Computed values

Calculations on a single O₂ molecule on a free-standing h-BN monolayer with a pore formed by removing one six-membered ring and passivating each of the 6 edge atoms with one H (at the transition state for permeation) with r2SCAN+rVV10 (remark: the molecule can also react with the sheet) yield a centre-of-mass height above the mid-plane of the sheet of 0.10 angstrom, a radial distance of the mass center from the surface normal through the defect center of 0.11 angstrom, an acute angle between the molecule's axis and the sheet's normal of 30 degrees, a Bader charge of the molecule of -0.05 e, a shortest interatomic distance between the molecule's oxygen and the sheet's hydrogen of 2.08 angstrom and a O-O bond length in the molecule of 1.228 Å.
Calculations on an isolated N₂ molecule on unsupported graphene with a V6 pore (one hexagon removed) terminated by 6 H atoms, one per edge atom (at the transition state for permeation) with r2SCAN+rVV10 yield a centre-of-mass height above the mid-plane of the sheet of 0.00 angstrom, a radial distance of the mass center from the surface normal through the defect center of 0.00 angstrom, an acute angle between the molecule's axis and the sheet's normal of 28 degrees, a Bader charge of the molecule of -0.02 e, a shortest interatomic distance between the molecule's nitrogen and the sheet's hydrogen of 2.06 angstrom and a N-N bond length in the molecule of 1.100 Å.